First-principles data

surface-bound HfCl3 on (210)-oriented HfSi (silicon termination, axial lengths b < c < a) | rev-vdW-DF2 | nearest surface Si distance from adsorbate Hf: 2.67 Å | shortest bond between an Hf atom of the adsorbate and an Hf atom of the surface: 3.47 Å | nearest surface Hf distance from adsorbate Cl: 2.61 Å | r_max(Hf–Cl), adsorbate-internal bonds: 2.46 Å